Calculated properties

According to B3LYP, Nb9As4S8 [P-62m, No. 189] has a magnetization M of 0.00 Bohr magnetons per atom.
According to r2SCAN+rVV10, In3GaSb4 [P-43m] has a magnetization M of 0.00 Bohr magnetons per atom.